Calculated properties

* Mo vacancy on Mo/Si-terminated A15 Mo3Si(211), bulk-truncated surface, most stable termination: PBEsol + transition-state theory with r²SCAN vibrations (remark: the same calculation in r2SCAN missed its lab check on pure metals' adatoms; this ideal face wouldn't be stable in equilibrium) log10 of the defect diffusion coefficient in cm²/s at 300 °C perpendicular to [01$\bar{1}$] -19.0, log10 [δ_sD_s (cm³/s)] across [01$\bar{1}$], 100 °C, stoichiometric compound -44.1, log10 [δ_sD_s (cm³/s)] across [01$\bar{1}$], 300 °C, stoichiometric compound -31.8, log10 [δ_sD_s (cm³/s)] across [01$\bar{1}$], 400 °C, stoichiometric compound -28.4